DFT results

ordered CdS<sub>0.5</sub>Te<sub>0.25</sub>Se<sub>0.25</sub> in I-42m, #121 by GLLB-SC → directional harmonic mean hole mass ⟨1/m<sub>h</sub>*⟩⁻¹ 0.284 mₑ
ScInN2 in P3m1, 2 + 2 superlattice by PBEsol → directional harmonic mean hole mass ⟨1/m<sub>h</sub>*⟩⁻¹ 0.548 mₑ
Cs<sub>2</sub>PdC<sub>2</sub> in P-3m1, #164 by PBE (remark: doubtful) → directional harmonic mean hole mass ⟨1/m<sub>h</sub>*⟩⁻¹ 0.630 mₑ
LiScSeS in P-6m2, #187, 3:3 superlattice by PBEsol → directional harmonic mean hole mass ⟨1/m<sub>h</sub>*⟩⁻¹ 0.696 mₑ